Calculated properties

[r2SCAN meta-GGA] tetragonal CaCoIrAs₂ (calcium cobalt iridium arsenide) (space group I4̄m2, tetragonal): electron occupation of the 3d subshell per cobalt atom = 7.9, band center ε_3d − E_F of occupied Co states = -2.23 eV, electron occupation of the 5d subshell per iridium atom = 8.1, band center ε_5d − E_F of occupied Ir states = -3.49 eV, electron occupation of the 4s subshell per arsenic atom = 1.7, band center ε_4s − E_F of occupied As states = -12.39 eV
[r2SCAN+U] Rb2NpBr2Cl4 (space group I4/mmm): electron occupation of the 4p subshell per rubidium atom = 6.0, centre of gravity of the occupied Rb 4p states with respect to the top of the valence band = -9.36 eV, electron occupation of the 6d subshell per neptunium atom = 2.2, electron occupation of the 5f subshell per neptunium atom = 3.8, centre of gravity of the occupied Np 5f states with respect to the top of the valence band = -0.68 eV, electron occupation of the 4p subshell per bromine atom = 5.4
[r2SCAN meta-GGA] EuZrF7 (space group P21): electron occupation of the 2p subshell per fluorine atom = 5.5, centre of gravity of the occupied F 2p states with respect to the top of the valence band = -2.62 eV
[r2SCAN+rVV10] ZrCl (space group P-3m1): electron occupation of the 4d subshell per zirconium atom = 2.9, band center ε_4d − E_F of occupied Zr states = -1.88 eV, electron occupation of the 3p subshell per chlorine atom = 5.3, band center ε_3p − E_F of occupied Cl states = -5.57 eV
[r2SCAN meta-GGA] tetragonal intermetallic Sc₃MnRh₄ (space group P4/mmm, tetragonal): electron occupation of the 3d subshell per scandium atom = 1.8, band center ε_3d − E_F of occupied Sc states = -2.52 eV, electron occupation of the 3d subshell per manganese atom = 5.5, band center ε_3d − E_F of occupied Mn states = -2.71 eV, electron occupation of the 4d subshell per rhodium atom = 8.5, band center ε_4d − E_F of occupied Rh states = -2.63 eV
[r2SCAN+rVV10] rhombohedral Ba₈SbP₃I₄ (space group R3̄m, rhombohedral): electron occupation of the 3p subshell per phosphorus atom = 5.0, centre of gravity of the occupied P 3p states with respect to the top of the valence band = -0.45 eV, electron occupation of the 5p subshell per iodine atom = 5.7, centre of gravity of the occupied I 5p states with respect to the top of the valence band = -3.59 eV
[r2SCAN+rVV10] triclinic C₁₈H₂₆N₆O₁₀ (space group P1̄, triclinic): electron occupation of the 2p subshell per nitrogen atom = 3.3, centre of gravity of the occupied N 2p states with respect to the top of the valence band = -5.29 eV
[r2SCAN meta-GGA] trigonal Ba₇Cu₃H₁₇ (barium copper hydride) (space group P31c, trigonal): electron occupation of the 5p subshell per barium atom = 6.0, centre of gravity of the occupied Ba 5p states with respect to the top of the valence band = -12.62 eV, electron occupation of the 3d subshell per copper atom = 9.8, centre of gravity of the occupied Cu 3d states with respect to the top of the valence band = -1.87 eV, electron occupation of the 1s subshell per hydrogen atom = 1.6, centre of gravity of the occupied H 1s states with respect to the top of the valence band = -2.46 eV
[r2SCAN+rVV10] monoclinic CrCsGeTe₃ (space group P2₁/m, monoclinic): electron occupation of the 4p subshell per germanium atom = 2.4, electron occupation of the 5s subshell per tellurium atom = 1.8, centre of gravity of the occupied Te 5s states with respect to the top of the valence band = -11.05 eV, electron occupation of the 5p subshell per tellurium atom = 4.5, centre of gravity of the occupied Te 5p states with respect to the top of the valence band = -2.53 eV
[r2SCAN+rVV10] orthorhombic C₄H₄O₆Pb (space group P2₁2₁2₁, orthorhombic): electron occupation of the 6s subshell per lead atom = 1.9, centre of gravity of the occupied Pb 6s states with respect to the top of the valence band = -5.19 eV, electron occupation of the 6p subshell per lead atom = 0.9, centre of gravity of the occupied Pb 6p states with respect to the top of the valence band = -3.95 eV, electron occupation of the 1s subshell per hydrogen atom = 0.5, centre of gravity of the occupied H 1s states with respect to the top of the valence band = -6.22 eV
[r2SCAN meta-GGA] YAg3Ga3 (space group P21/m): electron occupation of the 4p subshell per gallium atom = 2.4, band center ε_4p − E_F of occupied Ga states = -3.49 eV
[r2SCAN+rVV10] teschemacherite (NH₄HCO₃): electron occupation of the 2p subshell per carbon atom = 1.4, centre of gravity of the occupied C 2p states with respect to the top of the valence band = -5.61 eV, electron occupation of the 1s subshell per hydrogen atom = 0.5, centre of gravity of the occupied H 1s states with respect to the top of the valence band = -7.07 eV, electron occupation of the 2p subshell per oxygen atom = 4.8, centre of gravity of the occupied O 2p states with respect to the top of the valence band = -2.98 eV
[r2SCAN meta-GGA] orthorhombic intermetallic CaAu₁₀Al₂ (space group Fmmm, orthorhombic): electron occupation of the 5d subshell per gold atom = 9.7, band center ε_5d − E_F of occupied Au states = -4.75 eV, electron occupation of the 3p subshell per aluminum atom = 2.6, band center ε_3p − E_F of occupied Al states = -4.68 eV
[r2SCAN meta-GGA] monoclinic intermetallic Ag₆Ga₂Sn (space group C2/c, monoclinic): electron occupation of the 4d subshell per silver atom = 9.8, band center ε_4d − E_F of occupied Ag states = -5.15 eV, electron occupation of the 4s subshell per gallium atom = 1.5, band center ε_4s − E_F of occupied Ga states = -6.31 eV, electron occupation of the 4p subshell per gallium atom = 2.5, band center ε_4p − E_F of occupied Ga states = -3.36 eV
[r2SCAN+U] orthorhombic Na₂CuCrF₇ (sodium copper chromium fluoride) (space group Pnma, orthorhombic): electron occupation of the 3d subshell per copper atom = 9.1, centre of gravity of the occupied Cu 3d states with respect to the top of the valence band = -3.38 eV, electron occupation of the 3d subshell per chromium atom = 3.8, centre of gravity of the occupied Cr 3d states with respect to the top of the valence band = -2.01 eV, electron occupation of the 2p subshell per fluorine atom = 5.7, centre of gravity of the occupied F 2p states with respect to the top of the valence band = -3.66 eV
[r2SCAN meta-GGA] orthorhombic intermetallic Ti₂TaPt₃ (space group Imma, orthorhombic): electron occupation of the 3d subshell per titanium atom = 2.9, band center ε_3d − E_F of occupied Ti states = -2.11 eV, electron occupation of the 5d subshell per tantalum atom = 4.1, band center ε_5d − E_F of occupied Ta states = -2.72 eV, electron occupation of the 5d subshell per platinum atom = 8.8, band center ε_5d − E_F of occupied Pt states = -4.27 eV